Simulation summary

Compound & Method & Remark & Segregation energy relative to the same defect in bulk NiAl (negative = favourable) [eV] \\
\hline
diffusion of the pair of substitutional S and a vacancy on Ni sites along the Σ7 (321)[-111] symmetric tilt grain boundary in CsCl-type NiAl & r²SCAN & not checked against measurements & -1.72 \\